r2SCAN meta-GGA gives silver ruthenium telluride (AgRuTe4) (P2/m) a formation enthalpy of -0.1 eV/atom. r2SCAN meta-GGA gives La2Pt4B (C2/m) a formation enthalpy of -0.9 eV/atom. r2SCAN meta-GGA predicts that BiNi2O4 (Fd-3m) has a formation enthalpy of -1.1 eV/atom. r²SCAN+rVV10 gives Ba2Ir3O8 (C2/m) a formation enthalpy of -1.6 eV/atom. r2SCAN meta-GGA gives yttrium zirconium nitride (Y2ZrN3) (P-3m1) a formation enthalpy of -2.0 eV/atom. r²SCAN+rVV10 gives lead titanium oxide (PbTiO4) (P4/n) a formation enthalpy of -2.0 eV/atom. DFT (PBEsol) predicts that tantalum nitride (Ta5N6) (P6_3/mcm) has a formation enthalpy of -1.3 eV/atom. r²SCAN+rVV10 gives AgOF (Immm) a formation enthalpy of -0.8 eV/atom. r2SCAN meta-GGA gives DyPdAl (P-62m) a formation enthalpy of -0.9 eV/atom. r²SCAN+rVV10 gives Li7Mg5 (C2/m) a formation enthalpy of 0.0 eV/atom. HSE06+D3 predicts that BeGeP2 (I-42d) has a formation enthalpy of -0.3 eV/atom. r2SCAN meta-GGA predicts that zirconium tantalum carbide (ZrTa5C5) (C2/m) has a formation enthalpy of -0.7 eV/atom. r2SCAN meta-GGA gives Ti3BiTe (P4/nmm) a formation enthalpy of -0.4 eV/atom. r2SCAN meta-GGA gives CrVS3 (R-3) a formation enthalpy of -1.1 eV/atom. r2SCAN meta-GGA predicts that hafnium titanium rhodium antimonide (Hf4TiRhSb2) (I4/mcm) (nonmagnetic calculation) has a formation enthalpy of -0.6 eV/atom. r2SCAN meta-GGA predicts that NdNi2Ge2 (I4/mmm) has a formation enthalpy of -0.7 eV/atom. DFT (PBEsol) gives niobium aluminum carbide (Nb3Al2C) (P4_132) a formation enthalpy of -0.5 eV/atom. r²SCAN+rVV10 predicts that Ag2HgGeTe3S (Cm) has a formation enthalpy of -0.1 eV/atom. r²SCAN+rVV10 gives magnesium cadmium telluride (Mg2CdTe3) (Cc) a formation enthalpy of -0.9 eV/atom. r2SCAN meta-GGA gives RbAu3Ga2 (Pnma) a formation enthalpy of -0.4 eV/atom. r²SCAN+rVV10 gives PtSbTe (Pbca) a formation enthalpy of -0.4 eV/atom. r²SCAN+rVV10 gives h-ScRuSi a formation enthalpy of -1.0 eV/atom. r²SCAN+rVV10 gives Mg4O3(OH)2 (P-3m1) a formation enthalpy of -2.5 eV/atom. r²SCAN+U gives iron zirconium molybdenum oxide (FeZr7Mo8O32) (C2) a formation enthalpy of -2.7 eV/atom. r²SCAN+rVV10 predicts that Bi24CrSb7Te48 (Cm) has a formation enthalpy of -0.2 eV/atom. r2SCAN meta-GGA predicts that hafnium gallium carbide (Hf3GaC2) (P6_3/mmc) has a formation enthalpy of -1.0 eV/atom. r2SCAN meta-GGA predicts that titanium tin oxide (Ti2Sn3O10) (Cmm2) has a formation enthalpy of -2.4 eV/atom. r²SCANh gives calcium magnesium zinc oxide (CaMg12Zn23O36) (Cm) a formation enthalpy of -2.1 eV/atom. r2SCAN meta-GGA predicts that hafnium nitride (Hf7N8) (P-1) has a formation enthalpy of -1.9 eV/atom. r²SCAN+rVV10 gives CuCd4Zn3Sn8Sb16 (I-4) a formation enthalpy of 0.0 eV/atom. r²SCAN+rVV10 predicts that Ag2Te3S (Cc) has a formation enthalpy of 0.0 eV/atom. r2SCAN meta-GGA gives intermetallic CaTi4Rh5 (P4/mmm) a formation enthalpy of -0.8 eV/atom.